First-principles data

| Compound | Space group | Method | Remark | Hole mass (harmonic mean over directions) [m_e] |
|---|---|---|---|---|
| LaCmBr6 | P-6 | r2SCAN | doubtful | 0.894 |